Computed values

SrRuRhP2 [I-4m2], Hf_Sr center, 1 in 5; LDA (remark: doubtful: it includes the strain energy of another functional's geometry); energy of substitution: 1.8 eV
HfMoGe [P31m], Zr_Hf center, 1 in 9; PET-OMAD-S (machine-learned potential); energy of substitution: -0.1 eV
black elemental phosphorus, Br_P center, 1 in 24; PET-MAD-S 1.6 (machine-learned potential) (remark: doubtful: it includes the strain energy of another functional's geometry); energy of substitution: 2.2 eV
Zr8C3N2 [C2/m], O_C center (site 2 of 2), 1 in 6; PBEsol; energy of substitution: -3.1 eV